{"compound": "CH₃CHO on Ni/Si-terminated NiSi(111)", "method": "detailed balance with unit sticking on rev-vdW-DF2", "remark": "this method missed its lab check on binding energies", "log10(k_des/s⁻¹) at 200 °C": -2.6, "log10(k_des/s⁻¹) at 300 °C": 1.0, "log10(k_des/s⁻¹) at 400 °C": 3.5}